According to r2SCAN-D4//ωB97X-D3(BJ), the gas-phase ion-pair formation e⁻ + AlMe2(CH2SiMe3) → AlMe2⁺ + CH2SiMe3⁻ + e⁻ (remark: not checked against measurements) has a thermochemical onset at 0 K of 8.91 eV.

According to ωB97M-V//ωB97X-D3(BJ), the gas-phase dissociation Co(acac)3 → Co(acac)2 + acac (acac: acetylacetonato) (remark: not checked against measurements) has a BDE(0 K) of 1.81 eV.

At the transition-state theory on r2SCAN+rVV10 level, the reaction Si-N + NH3 → Si-NH2 + H-N of one molecule with one Si-N bond in Si$_{52}$N$_{56}$H$_{16}$ model of Si-rich a-SiN:H with 13% hydrogen content (at one 1.78 Å bond picked as typical, with the attacked Si bonded to 3 N and 1 Si, and the leaving N to 3 Si at angles of 116° and 122° to the bond) (remark: not checked against measurements; the glass is a bond-switching model; the attacked bond doesn't fully break; no tunnelling or back reaction) shows a log10 of the pre-exponential factor in s⁻¹ at 900 °C, including the zero-point contribution of 11.7.

At the r2SCAN+rVV10 level, the (100) surface of non-polar orthorhombic (Pbcn) HfO2 (bare, lowest termination found) (remark: not checked against measurements) shows a surface energy of 2.35 J/m².

According to optB88-vdW//rev-vdW-DF2, the elementary step *Al(N(CH$_{3}$)$_{2}$)(Me-amd) → *Al(N(CH$_{3}$)$_{2}$) + *Me-amd on the Al/Ir termination of IrAl(110) (Me-amd: N,N'-dimethylacetamidinate) (remark: this method puts whole depositions too far uphill) has a reaction energy relative to isolated adsorbed species, without coadsorbate interactions of 0.66 eV.

At the transition-state theory with Eckart tunneling on ωB97M-V//ωB97X-D3(BJ) level, the gas-phase formation of Cu(SiHCl$_{2}$) and HCl from CuCl and SiH$_{2}$Cl$_{2}$ by silylation (remark: not checked against measurements) shows a log10 of the per-collision reaction probability at 100 °C in the high-pressure limit of -16.5, a log10 of the per-collision reaction probability at 200 °C in the high-pressure limit of -13.8, a log10 of the per-collision reaction probability at 300 °C in the high-pressure limit of -12.0 and a log10 of the per-collision reaction probability at 400 °C in the high-pressure limit of -10.7.

According to vdW-DF2, iPrOH adsorbed on bare β-Mo2N(001) (coverage 0.69 per nm², intact) (remark: the same calculation in r2SCAN+rVV10 missed its lab check; the surface is metastable, as it has a lower form) has an E$_{ads}$ (negative for stable adsorption) of -0.89 eV.

At the LAK on r2SCAN geometries level, a Ga atom (bonded to 4 O at 1.83 to 1.91 Å) in amorphous In-Ga-Zn oxide (In:Ga:Zn = 1:1:4) (defect-free, quenched sample 4) (remark: such values missed their lab check; a learned potential made the glass) shows a nuclear quadrupole coupling constant C_Q of ⁷¹Ga of 23.9 MHz.

According to r²SCAN, Si substituting for Al at the Σ3 (111)[1-10] symmetric tilt grain boundary in CsCl-type RhAl (most stable site, one solute atom per 0.61 nm²) has a minimum Si-Rh distance from the solute of 2.41 Å, a minimum Si-Al distance from the solute of 2.42 Å and a Voronoi cell volume of the Si solute of 12.9 Å3.

According to r2SCAN ΔSCF on r2SCAN+rVV10 geometries, an F atom (bonded to Ta, and to Al of the surface; one of 2 alike) of intact adsorbed TaF5 on clean NiAl(110) slab (coverage 1.08 per nm²) (remark: its lab check passed, but had no case like this) has a F 1s core-electron binding energy (CEBE) from E$_{F}$ on a scale anchored to one measured line of 685.03 eV.

At the HSE06 on r2SCAN+rVV10 geometries level, GaN in the flat-layer P6_3/mmc-type hexagonal structure (planarity imposed), 25% of cation sites occupied by Sc (stress-free, one quasi-random Ga36Sc12N48 cell) (remark: not checked against measurements) shows a VBM position with the wurtzite VBM as zero, anion-aligned of 0.81 eV and a lowest unoccupied level relative to that of the wurtzite phase, aligned at the anions of -0.03 eV.

At the B2GP-PLYP-D3(BJ)//ωB97X-D3(BJ) level, gaseous Ir(MeCp)(C4H6) (name: (butadiene)(methylcyclopentadienyl)iridium) (remark: not checked against measurements; the ion is at best metastable) shows an AEA with rearrangement upon electron attachment of -0.83 eV and a VDE of the anion after isomerisation of 1.29 eV.

At the RPBE//r2SCAN+rVV10 level, the etch step HF(g) → F (on 3 Y) + H (on 1 O) (HF splitting its H-F bond, starting over Y and O) on fluorinated bixbyite Y$_{2}$O$_{3}$(111) surface with 3.1 bridging F/nm² (1.94 nm² cell) (remark: not checked against measurements) shows a reaction energy ΔE$_{r}$ (product relative to isolated reactants) of -1.83 eV.

At the HSE06 level, Ge on W's site in WO3 [P21/c] (remark: a further charge may be stable) shows a highest stable charge state of 3 e.

At the LAK ΔSCF on r2SCAN geometries level, an O atom (neighbours Zn at 1.94 Å (which has 5 O), Zn at 2.01 Å (4 O), In at 2.13 Å (5 O), Zn at 2.14 Å (4 O); 2.44 Å from the defect) at interstitial H (charge -1; as H on metal; nearest metals Zn at 1.6 Å, Zn at 1.7 Å, Ga at 2.7 Å, In at 2.9 Å and In at 3.3 Å) in a-InGaZnO$_{4}$ cooled at a rate of 3 × 10¹² K/s (remark: not checked against measurements; a learned potential made the glass; usually not the lowest form at this charge; without the cell's charged background, about 0.2 eV higher per unit of positive charge) shows a ΔE$_{B}$(O 1s) with respect to the pristine-film O average of -0.84 eV.

According to HISS, Mo on Ge's site in diamond-cubic Ge [Fd-3m] (net spin 2 μB at charge 0 and 1 μB at charge -1) (remark: the spin is unsure; this method missed its lab check) has a (-1/0) acceptor level above the valence band of 0.97 eV and a (-1/0) acceptor level below the conduction band of 0.10 eV.

At the rev-vdW-DF2 level, SiI$_{3}$OC(CH$_{3}$)(CHC(CH$_{3}$)(O)) adsorbed on Si-terminated NiSi$_{2}$(111) (remark: a lower, chelated state may have been missed) shows a d(O_ads–Si_surf), shortest of 1.70 Å, a d(C_ads–Si_surf), shortest of 2.00 Å, a maximum C-C bond length within the adsorbate of 1.52 Å, a length of the longest C-O bond within the adsorbed species of 1.46 Å, a d(O–Si) in the adsorbate of 1.63 Å and a length of the longest Si-I bond within the adsorbed species of 2.47 Å.

According to HSE06 on r2SCAN+rVV10 geometries, La,Ge-codoped polar orthorhombic (Pca2_1) Hf$_{0.5}$Zr$_{0.5}$O$_{2}$ with La on 12.5% and Ge on 6.25% of the cation sites and compensating vacancies on 3.12% of the O sites (stress-free, one quasi-random Hf13Zr13La4Ge2O62 cell) (remark: not checked against measurements) has a computed band-gap energy (counting any defect levels) of 5.33 eV.

At the transition-state theory with Eckart tunneling on ωB97M-V//ωB97X-D3(BJ) level, the ligand-exchange pathway from Rh(CH$_{2}$CHCH$_{2}$)(CO)$_{2}$ + BH$_{3}$ to RhH(CO)$_{2}$ + BH$_{2}$CH$_{2}$CHCH$_{2}$ in the gas phase (remark: not checked against measurements; in ωB97M-V at 300 °C it's limited by the products' separation, so only an upper bound; overstated, as the saddle lies below the reactants) shows a log10 of the per-collision reaction probability at 100 °C in the high-pressure limit of -10.3, a log10 of the per-collision reaction probability at 200 °C in the high-pressure limit of -7.6, a log10 of the per-collision reaction probability at 300 °C in the high-pressure limit of -5.8 and a log10 of the per-collision reaction probability at 400 °C in the high-pressure limit of -4.6.

At the DD-PBE0 level, interstitial O in amorphous In-Zn oxide (In:Zn = 5:1) (at a site where it rests at charge 0 as a peroxide ion, with O bonded to In at 2.16 Å, In at 2.24 Å, and O bonded to In at 2.16 Å, In at 2.28 Å, Fermi level at the conduction band minimum, against ½O2) (remark: a learned potential made the glass; not checked against measurements, and a related check on crystals missed; one site in one model) shows a defect formation energy, q = 0 of 0.59 eV.

According to r2SCAN+rVV10//rev-vdW-DF2, the elementary step SiCl$_{2}$OCH(CH$_{3}$)$_{2}$* → CH$_{3}$CH(CH$_{3}$)O* + SiCl$_{2}$* over the Si termination of C49-TiSi$_{2}$(021) indexed with a < c < b (remark: not checked against measurements) has a reaction energy relative to isolated adsorbed species, without coadsorbate interactions of -0.45 eV.

At the r2SCAN+rVV10 level, the reaction Si-O + HF → Si-F + H-O of one molecule with one Si-O bond in amorphous SiO2 (at one 1.63 Å bond picked for a low transition state, with the attacked Si bonded to 4 O, and the leaving O to 2 Si at an angle of 125° to the bond) (remark: this method missed its lab check on reaction energies; a learned potential made the glass) shows a reaction free energy (25 °C, 1 bar of each gas) of -0.35 eV, a reaction free energy (400 °C, 1 bar of each gas) of 0.19 eV and a reaction free energy (900 °C, 1 bar of each gas) of 0.88 eV.

According to rev-vdW-DF2, acetylacetone (enol) adsorbed on Mo(110), with half a layer of O in threefold hollows (2×1) (coverage 0.89 per nm², intact) (remark: not checked against measurements; at best metastable, as a reacted form is lower in r2SCAN+rVV10) has an E$_{ads}$ (negative for stable adsorption) of -1.06 eV.

According to transition-state theory with Eckart tunneling on r2SCAN-D4//ωB97X-D3(BJ), the gas-phase abstraction TiCpCl3 + CH3 → TiCpCl2 + CH3Cl (remark: not checked against measurements) has a log₁₀[k$_{∞}$(100 °C)/(cm³ molec⁻¹ s⁻¹)] of -17.3, a log₁₀[k$_{∞}$(200 °C)/(cm³ molec⁻¹ s⁻¹)] of -16.5, a log₁₀[k$_{∞}$(300 °C)/(cm³ molec⁻¹ s⁻¹)] of -15.9 and a log₁₀[k$_{∞}$(400 °C)/(cm³ molec⁻¹ s⁻¹)] of -15.5.

At the rev-vdW-DF2 level, CH adsorbed on Rh(111) precovered with 6.0 I per nm² (1.01 nm² cell) (remark: this method missed its lab check on clean surfaces) shows a formation energy (reference species: CH$_{4}$(g), H$_{2}$(g)) of 1.11 eV and an adsorption energy relative to that on the clean surface (positive = destabilized) of 0.51 eV.

According to PBE0-D3(BJ)//ωB97X-D3(BJ), gaseous ReCl (name: rhenium monochloride) (remark: a ground state's spin is unsure) has an E$_{el}$(septet) − E$_{el}$(quintet) of -0.19 eV.

At the r2SCAN+rVV10 level, one Pt atom on an ideal, vacancy-free GaSe ML membrane (freestanding) (at the transition state for passing through) shows a vertical distance from the sheet midplane of 1.47 Å, a QTAIM charge of Pt of -0.51 e, a Hirshfeld magnetic moment of Pt of 0.00 μ_B, a net magnetic moment (spin) of 0 μ_B, a d$_{min}$(Pt–Ga) of 2.42 Å and a d$_{min}$(Pt–Se) of 2.52 Å.

According to r2SCAN+rVV10, a bilayer of H-WSTe (Te-W-S from the bottom) on MoSe2 with its upper layer shifted 1/6 of the cell's long diagonal from AbA AbA stacking (sites lettered from the bottom, anions in capitals, strained to a common lattice, AbA BcB is at 1/3) (remark: not checked against measurements) has a total energy minus that of the AbA BcB stacking sequence of 37.81 meV per unit cell, a vdW gap d$_{vdW}$ (atomic plane to atomic plane) of 3.805 Å and a potential step ΔV (upper minus lower vacuum) of -1356.2 mV.

According to harmonic transition-state theory on RPBE//rev-vdW-DF2, the reaction (Cp)* → cyclo[CCHCHCHCH]* + H* on Si-terminated TiSi(210) (axes b < c < a) has a log10 of the forward rate coefficient in s⁻¹ at 200 °C of -3.8, a log10 of the forward rate coefficient in s⁻¹ at 300 °C of -0.9, a log10 of the forward rate coefficient in s⁻¹ at 400 °C of 1.1 and a common logarithm of the rate constant of the back reaction in s⁻¹ per site, at 300 °C and unit coverages of 1.2.

According to r2SCAN+rVV10, the reaction NMe2* → MeN=CH2* + H* (ligand's decomposition on a metal; following HNMe2 → NMe2* + H) on pristine Ir(111) surface (1.02 nm² cell) has a reaction barrier of 0.38 eV and a reverse activation energy of 0.74 eV.

At the r²SCAN level, Si$_{3}$N$_{4}$ [P6$_{3}$/m, #176] (β-Si3N4-type structure, in uniaxial strain normal to (10-10), lateral lattice held) shows a true stress at 18% tensile strain of 56.9 GPa, a true stress at 19.5% tensile strain of 57.1 GPa, a true stress at 20.2% tensile strain of 56.3 GPa, a true stress at 21% tensile strain of 32.5 GPa, a true stress at 21.8% tensile strain of 26.2 GPa and a true stress at 22.5% tensile strain of 21.2 GPa.

According to r2SCAN+rVV10, one Xe atom in glassy phosphosilicate network of composition Si$_{32}$P$_{4}$O$_{74}$ with 0.125 P atoms per Si (at one cell's lowest site, centred 3 Å from the nearest atom of the undisturbed glass, closest contact Xe to O 3.21 Å, at rest) (remark: the glass is a bond-switching model) has a guest harm. vib. freq. (highest, glass fixed) of 80 cm⁻¹, a 2nd highest guest harmonic frequency in the frozen-host approximation of 60 cm⁻¹ and a 3rd highest harmonic frequency of the guest (host atoms fixed) of 30 cm⁻¹.